{"formula": "bare amorphous Al2O3 substrate", "case": "surface Al atom (bonded to 5 O; 2.2 Å below the surface's top heavy atom)", "xc": "HSE06 ΔSCF on r²SCAN+rVV10 geometries", "remark": "one small patch, and a learned potential made the glass; its calibration, in a metal, may not carry over", "core-level Al 2p3/2 binding energy (from the vacuum level, calibrated to one measured line) [eV]": 80.34}